When a shorted capacitor of polar (Pca21) Hf0.5Zr0.5O2 (001) between W(110) electrodes (8 cation planes thick, ordered alloy, bcc W strained to fit the film, abrupt single-domain model, polarization counted from cubic fluorite, with 1/2 O added for each outermost cation at its top interface, polarized toward the top interface, at the interface that the polarization points away from) is calculated with r2SCAN+rVV10 (remark: not checked against measurements), the interfacial O–W contact density (O in the film, W in the electrode) is 18.9 per nm², the shortest contact distance between film O and electrode W atoms is 2.07 Å, the interatomic distance averaged over O(film)···W(electrode) contacts is 2.18 Å, the interfacial Hf–W contact density (Hf in the film, W in the electrode) is 15.1 per nm², the shortest contact distance between film Hf and electrode W atoms is 2.94 Å and the interatomic distance averaged over Hf(film)···W(electrode) contacts is 3.51 Å.